compound; symmetry; case; method; remark; result
NbS8TaW2; P-6m2; -; optB88-vdW; -; density of states within about 0.4 eV of the Fermi level 0.361 states/eV per atom
(100) CaSn2Te3 surface; Immm; 11.2 Å slab; HSE06 hybrid DFT; -; theoretical smallest direct gap 0.730 eV
AlNi5; Pmmn; -; MEAM (force field); "doubtful: it relaxed to a cell whose proportions differ from the given one's by over 8%; without LO-TO splitting"; highest zone-center phonon frequency 420 cm⁻¹
In4Zr3; P4/mbm; -; r2SCAN meta-GGA; -; formation energy -0.2 eV per atom